monoclinic dithallium trisulfide in Cc | r2SCAN+rVV10 | ΔHf -0.3 eV per atom
ε-Fe3Ge | DFT-r2SCAN | ΔHf 0.0 eV per atom
SrY2Si3O10 in P-1 | DFT-r2SCAN | ΔHf -3.4 eV per atom
chalcopyrite silver indium disulfide in I-42d | DFT-HSE06 | ΔHf -0.6 eV per atom
trigonal Al1 O6 Te1 Y1 in P-31c | DFT-r2SCAN | ΔHf -2.6 eV per atom
orthorhombic Al1 Ba2 S5 Sb1 in Pnma | r2SCAN+rVV10 | ΔHf -1.7 eV per atom
orthorhombic Ba1 Ca1 Sn1 in Pnma | DFT-HSE06 | ΔHf -0.8 eV per atom
SiP2O7 in P21/c | r2SCAN+rVV10 | ΔHf -2.5 eV per atom